[SevenNet-0 (machine-learned potential)] HfZrTiNi4AsP3 in Pm, monoclinic: ΔE_f = -1.0 eV/atom
[OFR2] Mg2MoWN4 in C2/m, monoclinic (remark: doubtful: it includes the strain energy of another functional's geometry): ΔE_f = -1.1 eV/atom
[DFT-HSE06] Co5Ga6 in Immm, orthorhombic (remark: doubtful: it includes the strain energy of another functional's geometry): ΔE_f = -0.1 eV/atom
[PET-OMat-S (machine-learned potential)] Cs2TeCl4I2 in I4/mmm: ΔE_f = -1.3 eV/atom
[DFT-HSE06] BaCaZn in P4/mmm, tetragonal: ΔE_f = -0.1 eV/atom
[DFT-PBEsol] SrMgZnGa2 in I-4m2: ΔE_f = -0.4 eV/atom
[r2SCAN+rVV10] Co4V2Si3Ge in Amm2 (remark: doubtful: it includes the strain energy of another functional's geometry): ΔE_f = -0.2 eV/atom
[DFT-r2SCAN] Nb8ReWMo2 in C2/m, monoclinic (remark: doubtful: it includes the strain energy of another functional's geometry): ΔE_f = -0.1 eV/atom
[DFT-HSE06] Pt5Ni4 in C2/m (remark: doubtful: it includes the strain energy of another functional's geometry): ΔE_f = -0.3 eV/atom
[MACE-MPA-0+D3(BJ) (machine-learned potential)] aluminum oxychloride in Pca2_1, orthorhombic, ultrathin sheet, layer number N = 1: ΔE_f = -2.5 eV/atom
[rev-vdW-DF2] MnTe4 in P4/mcc, tetragonal (remark: not the ground state): ΔE_f = 0.1 eV/atom
[DFT-PBEsol] HfRuSb in F-43m, cubic: ΔE_f = -0.5 eV/atom
[MACE-MPA-0 (machine-learned potential)] GdZnSn2 in P4/nmm, tetragonal: ΔE_f = -0.5 eV/atom
[mBEEF] PtBrCl2 in C2/c, monoclinic (remark: doubtful: it includes the strain energy of another functional's geometry): ΔE_f = -0.5 eV/atom
[rev-vdW-DF2] ScTaGa in P4/nmm, tetragonal (remark: doubtful: it includes the strain energy of another functional's geometry): ΔE_f = -0.4 eV/atom
[DFT (LDA)] CsRbLi2Mo2O8 in P3 (remark: doubtful: it includes the strain energy of another functional's geometry): ΔE_f = -2.4 eV/atom
[r2SCAN+SOC] YSc3Ge8 in C222, orthorhombic (remark: doubtful: it includes the strain energy of another functional's geometry): ΔE_f = -0.4 eV/atom
[DFT-r2SCAN] Hf3TiBi2P2 in P3m1, trigonal: ΔE_f = -0.9 eV/atom
[PET-OMat-S (machine-learned potential)] WCrB2 in I4_1md, tetragonal: ΔE_f = -0.4 eV/atom
[MACE-MPA-0 (machine-learned potential)] Bi2O2BrI in P4mm, tetragonal, ultrathin sheet, layer number N = 1 (remark: doubtful: it includes the strain energy of another functional's geometry): ΔE_f = -1.2 eV/atom
[vdW-DF-cx] BaRhIrSn2 in P4/nmm, tetragonal (remark: doubtful: it includes the strain energy of another functional's geometry): ΔE_f = -0.5 eV/atom
[DFT-PBEsol] MgCd3Zn2Te2Se4 in Cm, monoclinic: ΔE_f = -0.6 eV/atom
[DFT-r2SCAN] Hg2ZnO3 in Cmc2_1, orthorhombic: ΔE_f = -0.7 eV/atom
[DFT-HSE06] Sr4CaZn in P4/mmm, tetragonal (remark: doubtful: it includes the strain energy of another functional's geometry): ΔE_f = 0.0 eV/atom